First-principles data

Task: estimate the HSE06 on r2SCAN geometries result for an O atom (bonded to 2 Ga and 1 Zn; 3.22 Å from the defect) at an O vacancy (charge 0; the missing O was bonded to 1 Ga and 2 Zn; nearest metals Zn at 1.4 Å, Zn at 1.6 Å, Ga at 1.6 Å, Zn at 3.5 Å and Ga at 3.6 Å) in low-density amorphous InGaZnO4 (5.24 g/cm³) (remark: such values missed their lab check; a learned potential made the glass).
Answer: quadrupole coupling C_Q of ¹⁷O 3.80 MHz